According to DFT (LDA), Ta3Mo5 in #229 has a density of states within about 0.4 eV of the Fermi level of 0.543 states/eV per atom, a highest zone-centre vibration of the computed cell of 254.1 cm⁻¹ and an energy of mixing from Mo and Ta in the Im-3m structure of -158.6 meV/atom. At the PET-OMat-S+D3(BJ) (machine-learned potential) level, Rb substituting for K (20-fold site) in K3NaS2O8 in P-3m1 (1 in 9) shows a substitution energy of 0.20 eV. At the DFT (PBEsol) level, K2WBr2Cl4 in #139 (remark: doubtful) shows a density of states within about 0.4 eV of the Fermi level of 0.767 states/eV per atom. According to r2SCAN+rVV10, orthorhombic platinum silicide(010) surface (film thickness 3.6 Å) (remark: doubtful: it includes the strain energy of another functional's geometry) has a surface energy of 1.46 J/m2. According to DFT (LDA), Si substituting for N (Si_{N}) in indium(III) nitride (x_Si = 25%) has a lattice constant a of 3.548 Å, a lattice constant c of 6.285 Å, a mean distance from the doped site to its 4 nearest neighbours of 2.560 Å and a change in volume per atom of 13.84 %. According to PBE+D3, a nanosheet of gallium(II) sulfide in #166 (1 ML) has an electron affinity of 3.36 eV. Experimentally, bulk CuAlS2 (I-42d) has a band gap of 3.45 eV. According to PBE+D3, chalcopyrite copper aluminum sulfide(110) surface (film thickness 5.7 Å) has a theoretical smallest direct gap of 1.356 eV. At the DFT (r2SCAN) level, RuCo2(100) surface in #12 (film thickness 9.0 Å) (remark: doubtful: it includes the strain energy of another functional's geometry) shows a surface energy of 2.63 J/m2. According to DFT (PBEsol), Te substituting for As (Te_{As}) (5-fold site) in WMoP2As2 in #8 (x_Te = 8.33%) has a density of states within about 0.4 eV of the Fermi level of 0.253 states/eV per atom. At the MACE-MPA-0 (machine-learned potential) level, In2GaP3 in Cm shows a volume of 24.7 Å³/atom. At the PET-OMAD-S+D3(BJ) (machine-learned potential) level, SnGeBi4Te8 in Cm (remark: without LO-TO splitting) shows a highest zone-center phonon frequency of 168 cm-1. According to DFT (PBE), zirconium mononitride in #139 has a resistivity times mean free path, ρλ (along c) of 6.818 10⁻¹⁶ Ω m². According to DFT (PBEsol), AlCu2GaO4 in #164 has a lattice constant a of 2.912 Å and a lattice constant c of 11.37 Å. At the DFT (PBE) level, a (001)-oriented slab of indium (approximately 13 Å thick) (remark: doubtful) shows a density of states within about 0.2 eV of the Fermi level of 0.377 states/eV per atom. In experiments on In0.4Ga0.6As (alloy, F-43m), the band gap is 0.9 eV (polycrystal, direct, n-type, extrapolated to 0 K, optical absorption). According to DFT (PBEsol), ordered In0.4Ga0.6As(11-20) surface in #160 (film thickness 4.1 Å) has a theoretical smallest direct gap of 1.670 eV. At the LAK level, a sheet of AgNO2 in Imm2 (1 layer) shows an ionization energy of 6.64 eV. At the DFT (LDA) level, a nanosheet of C2As2Te in #164 (2 monolayers) shows a work function of 4.72 eV. According to DFT (PBE), Rh2SbSe8 in #2 has a formation energy of -0.21 eV/atom. At the MACE-MPA-0 (machine-learned potential) level, Ni3Sn2Sb2 in #12 shows a lowest optical phonon at the zone centre (negative if imaginary) of 83.67 cm⁻¹. According to PBE+D3(BJ), a nanosheet of ZrTiP2Cl2 in #25 (1 ML) has a mean distance to the nearest neighbour of 2.499 Å, a height between the outermost atoms of 5.404 Å, a lattice constant a of 3.541 Å and a lattice constant b of 5.012 Å. At the DFT (PBE) level, a nanosheet of SnBiSbTe4 shows an electron affinity of 4.35 eV. At the MACE-MPA-0+D3(BJ) (machine-learned potential) level, Ac4O4BrCl3 in #107 shows a formation energy of -3.34 eV/atom. According to DFT (PBE), WSSe in P3m1 has a mean electron effective mass of 0.69 m_e. According to TPSS, K4Na4SiGe3As8 in #5 has a hole mass (harmonic mean over directions) of 1.468 m_e.